DFT results

monoclinic HfO2 (P21/c), Ba–Nb complex (Ba_Hf–Nb_Hf), charge 0, spin 1/2, about C1 symmetry, nucleus: Ba with 8 O at 2.41 to 3.27 Å, part of the defect, 4.42 Å from the atom with the most spin / HSE06 (remark: this charge is never the stable one; the isotropic part lacks core polarization) / principal ¹³⁷Ba hyperfine value (smallest in size): 56.6 MHz / principal ¹³⁷Ba hyperfine value (middle in size): 57.0 MHz / principal ¹³⁷Ba hyperfine value (largest in size): 139 MHz